Crystal  Symmetry  Method  Result
La2SbTe  Pmmn  r2SCAN+rVV10  mean Bader basin volume (La) 24.6 Å³; mean Bader basin volume (Sb) 44.3 Å³; mean Bader basin volume (Te) 43.6 Å³
monoclinic P2Pt5  C2/c  DFT (r2SCAN)  colour CIELAB (L*) 78; colour CIELAB (a*) 1; colour CIELAB (b*) 2; colour CIELAB (C*) 2
trigonal CsH6IrZn  P312  DFT (r2SCAN)  hole mass (in the ab plane) 1.2 m_e; hole mass (along c) 3.3 m_e
orthorhombic BrHg2Tl  Cmcm  r2SCAN+rVV10  mean Bader basin volume (Hg) 28.3 Å³; mean Bader basin volume (Tl) 27.9 Å³; mean Bader basin volume (Br) 34.5 Å³
rhombohedral Na3PuS8Sc3  R-3m  DFT (r2SCAN)  energy above hull 30 meV/atom; cohesive energy 4.76 eV/atom; density 3.54 g/cm³; formation energy with spin-orbit coupling -1.958 eV/atom
tetragonal As2CuSr  P4/nmm  DFT (r2SCAN)  reflectance (450 nm) 33 %; reflectance (550 nm) 55 %; reflectance (633 nm) 67 %; reflectance (650 nm) 68 %
SrCu4Sb2  R-3m  DFT (r2SCAN)  volume 19.4 Å³ per atom
SrPaF6  Fm-3m  r2SCAN shifted to the HSE06 gap  refractive index at long wavelengths 1.36; electronic permittivity 1.86; refractive index at 589 nm 1.37; Abbe number 65; onset of direct absorption at 1 per μm 5.27 eV; calculated onset above band gap 1.97 eV